Simulation summary

Task: estimate the r2SCAN result for Cl substituting for Si at the Σ3 (112)[1-10] symmetric tilt grain boundary in fluorite CoSi2 (2.89 solute atoms per nm²) (remark: the solute changed the boundary's structure).
Answer: shortest chlorine-cobalt distance 2.18 Å, shortest chlorine-silicon distance 2.77 Å, Bader charge of the Cl solute -0.56 e and dilation normal to the GB plane relative to the clean GB 0.06 Å